compound, functional, conduction band step from InP to In₀.₆₈₇₅Al₀.₁₂₅Ga₀.₁₈₇₅P [eV], valence band step from In₀.₆₈₇₅Al₀.₁₂₅Ga₀.₁₈₇₅P to InP [eV], computed energy gap of InP [eV], computed energy gap of In₀.₆₈₇₅Al₀.₁₂₅Ga₀.₁₈₇₅P [eV]
junction between indium phosphide and In₀.₆₈₇₅Al₀.₁₂₅Ga₀.₁₈₇₅P grown on InP(001), HSE06 + SOC, 0.215, -0.0494, 1.38, 1.55